Simulation summary

- KBa2Ta3O10 (space group Amm2): r2SCAN formation enthalpy -3.15 eV per atom
- SnRb (space group P-43m, No. 215): r2SCAN formation enthalpy -0.18 eV per atom
- Ti<sub>2</sub>CN (space group R-3m, No. 166): r2SCAN formation enthalpy -1.50 eV per atom
- Au<sub>3</sub>K<sub>3</sub>Sb<sub>2</sub> (space group R-3m, No. 166): r2SCAN formation enthalpy -0.55 eV per atom
- TiSb<sub>2</sub>O<sub>6</sub> (space group P3, No. 143): r2SCAN+D4 formation enthalpy -2.07 eV per atom
- WPb<sub>4</sub>RaO<sub>8</sub> (space group I-4, No. 82): r2SCAN formation enthalpy -1.87 eV per atom
- ZnLiRbS<sub>2</sub> (space group I-4m2, No. 119): HSEsol formation enthalpy -1.27 eV per atom
- NdMnCo3B (space group P6/mmm): r2SCAN formation enthalpy -0.19 eV per atom